Computed values

According to LDA, As3PNb4O16 (P1) (remark: doubtful: it includes the strain energy of another functional's geometry) has an alloy formation enthalpy from the Pna21 parent compounds AsNbO$_{4}$ and PNbO$_{4}$ of -2.227 meV atom⁻¹.
According to GGA-PBE, AsP3Nb4O16 (P1) (remark: doubtful: it includes the strain energy of another functional's geometry) has an alloy formation enthalpy from the Pna21 parent compounds AsNbO$_{4}$ and PNbO$_{4}$ of -2.275 meV atom⁻¹.